Simulation summary

compound; system; theory; remark; thermochemical threshold at 0 K [eV]
the gas-phase dissociative ionization e⁻ + Ru(OAc) → Ru + OAc⁺ (rearranged) + 2 e⁻; -; B2GP-PLYP-D3(BJ)//ωB97X-D3(BJ); "not checked against measurements; an atom's spin-orbit lowering may be too small"; 11.24
gas-phase dissociative ionization e⁻ + AsPhCl2 → AsPhCl + Cl⁺ + 2 e⁻; -; ωB97M-V//ωB97X-D3(BJ); not checked against measurements; 16.18
gas-phase reaction e + Ta(SH)3 → Ta(SH)2⁺ + SH⁻ + e (ion-pair formation, rearranged cation); -; r²SCAN-D4//ωB97X-D3(BJ); "not checked against measurements; a ground state's spin is unsure; the neutral has a lower form"; 7.77
the gas-phase dissociative electron attachment e⁻ + ZnMe(tBu) → Zn(tBu)⁻ + CH3; -; PBE0-D3(BJ)//ωB97X-D3(BJ); not checked against measurements; 2.03
the gas-phase ion-pair formation e⁻ + CF3CH2CHF2 → CHF2CHCF3⁺ (rearranged) + H⁻ + e⁻; parent molecule: 1,1,1,3,3-pentafluoropropane; r²SCAN-D4//ωB97X-D3(BJ); not checked against measurements; 12.66
ion-pair process e⁻ + InCl2(NSi2H6)(g) → InCl2⁻(g) + NSi2H6⁺(g, rearranged) + e⁻; -; r²SCAN-D4//ωB97X-D3(BJ); not checked against measurements; 5.74
gas-phase dissociative ionization e⁻ + Ru(allyl)Cl(CO) → Ru(allyl)(CO)⁺ + Cl + 2 e⁻; -; PBE0-D3(BJ)//ωB97X-D3(BJ); not checked against measurements; 10.98
the gas-phase dissociative electron attachment e⁻ + Zn(OH)(dmap) → Zn(OH) + dmap⁻; dmap: 1-dimethylamino-2-propoxo; r²SCAN-D4//ωB97X-D3(BJ); not checked against measurements; 2.32